monoclinic In2PSb (Pm), point defect Al_In (site 4 of 6), 1 in every 12 substituted by HSE06 => substitution energy -0.43 eV
delta′-SrSiO3, point defect H_O (site 3 of 6), 1 in every 24 substituted by HSE06 => substitution energy 6.87 eV